Crystal  Symmetry  Method  Remark  Magnetic moment [μB/atom]
In3AgLa6Te2Se12  P3  r2SCANh  -  0.00
FeCo2Si6  I4/mmm  r²SCAN  -  0.00
Co2BeO4  Imma  r²SCAN  -  0.00
nickel dichromate (NiCr2O7)  P-1  r2SCAN+U  the magnetic order is undecided  0.00
CaMgTe2O6  P21/c  r²SCAN  -  0.00
osmium ditelluride (OsTe2)  Pa-3  r²SCAN  -  0.00
InCl3  C2/m  r²SCAN  -  0.00
orthorhombic bismuth titanate  Aea2  r²SCAN  -  0.00